Computed values

C on the N site (CN) in WC-type tungsten mononitride (1 in every 18 substituted) was studied in r²SCAN, where its ΔE_sub equals -0.6 eV. Sb on the Se site (SbSe) (site 1 of 2) in monoclinic Cd3Se2Te (space group P21, No. 4) (1 in every 8 substituted) was studied in GGA-PBEsol, where its ΔE_sub equals 2.0 eV. Within GGA-PBE, Ag on the Zn site (AgZn) (site 5 of 5) in monoclinic MgZn5O6 (space group Cm, No. 8) (1 in every 15 substituted) is found to have a ΔE_sub of 3.8 eV. Within r2SCAN+rVV10, C substituting for N in YN (space group P63/mmc) (1 in 24) (remark: doubtful: it includes the strain energy of another functional's geometry) is found to have a ΔE_sub of 4.3 eV.